At the DFT (r2SCAN) level, SrHfN2 (I-42d, No. 122) shows an electron mass (in the ab plane) of 0.46 m_e and an electron mass (along c) of 0.38 m_e.